Simulation summary

formula  symmetry  functional  remark  mixing enthalpy with respect to I-42d GeSi2N4 and I-42d HfSi2N4 [meV/atom]
HfGeSi4N8  I-4, tetragonal  DFT (PBEsol)  doubtful: the cell and its end members may not have kept one structure  71.54